Calculated properties

We ran r²SCAN+rVV10 on a 2-atom Ta cluster on monolayer MoSe2 (lowest heaped or upright form) (remark: the program warned about an electronic state) and found that its shortest Ta-Ta distance within the cluster is 2.34 Å, its shortest distance to a surface Se atom is 2.46 Å, its net Bader charge on the cluster is 0.90 e, its net Hirshfeld spin moment on the cluster is 1.3 μB and its adhesion energy against the free cluster frozen in this shape (positive if bound) is 1.93 eV. When Ta6/Pt(111) (lowest-energy 2D structure, lying flat) is calculated with r²SCAN+rVV10 (remark: the program warned about an electronic state), the shortest Ta-Ta distance within the cluster is 2.71 Å, the shortest distance to a surface Pt atom is 2.47 Å, the net Bader charge on the cluster is 4.83 e, the net Hirshfeld spin moment on the cluster is 0.0 μB and the adhesion energy against the free cluster frozen in this shape (positive if bound) is 27.11 eV.